Formula & Space group & Theory & Volume [Å³ per atom] \\
\hline
rhombohedral Cu₂AlGa₃O₈ & #166 & MACE-MPA-0 (machine-learned potential) & 10.5 \\